{"formula": "MnSb2F12", "sg": "P-1", "xc": "rev-vdW-DF2", "formation enthalpy [eV per atom]": -2.35}